{"formula": "MgHgZn2S4", "sg": "P3m1", "case": "nitrogen incorporated on the sulfur sublattice (next to 1 Hg and 3 Zn), 25% N-doped", "xc": "PBEsol", "theoretical widest gap in the density of states around EF [eV]": 0.927, "theoretical E_gap (HOMO-LUMO) [eV]": 0.000}